rev-vdW-DF2//r2SCAN+rVV10 predicts that the reaction [C4H9O3P]H* + Ru(EtCp)(dmpd) → [C4H9O3P]Ru(EtCp)* + Hdmpd (Ru(EtCp)(dmpd) = (2,4-dimethylpentadienyl)(ethylcyclopentadienyl)ruthenium) at a full inhibitor layer of butylphosphonic acid (bound by BuPO3H2 + OH* → PC4H10O3* + H2O; 3.4 per nm²), less one molecule per cell, on amorphous SiO2 with 4.1 OH per nm² (1.45 nm² cell) (remark: not checked against measurements; one patch of a glass that a learned potential made; the slab has a lower form) has a final-state energy with products adsorbed, relative to reactants at infinite separation of -0.94 eV and a reaction energy including product desorption, relative to the separated reactants of 0.84 eV. r2SCAN predicts that a Sn(Ga) center in InGaZnO4 (space group P2/m) (Ga and Zn ordered in rows, charge +1, atom: O with 1 Ga at 1.91 Å, 1 Sn at 1.99 Å and 2 Zn at 2.01 to 2.39 Å, 2.0 Å from the defect) has an O Bader charge q (ground state) of -1.29 e and a change in O Bader charge relative to the perfect crystal of 0.01 e. rev-vdW-DF2 predicts that CH* + O* → OH* + C* on the Ru(0001) surface has a d(C–H) at the transition state for the bond being cleaved of 1.44 Å, a H-O bond length in the transition state (forming bond) of 1.31 Å, a magnitude of the imaginary frequency at the transition state in the rigid-slab approximation of 1694 cm^-1, a total net Bader charge of the adsorbed species in the TS geometry of -1.23 e and a zero-point energy correction to the forward activation energy of -0.14 eV. r2SCAN+rVV10 predicts that a free-standing (100) film of 7 cation layers cut from antipolar orthorhombic (Pbca) HfO2 (indexed on a 10.0 × 5.2 × 5.0 Å cell, bare) (remark: not checked against measurements) has a mean bond length in cation plane 1 from the higher-E_vac surface of 2.075 Å, a mean bond length in cation plane 2 from the higher-E_vac surface of 2.128 Å, a mean bond length in cation plane 3 from the higher-E_vac surface of 2.134 Å, a mean bond length in cation plane 4 from the higher-E_vac surface of 2.133 Å, a mean bond length in cation plane 5 from the higher-E_vac surface of 2.130 Å and a mean bond length in cation plane 6 from the higher-E_vac surface of 2.137 Å.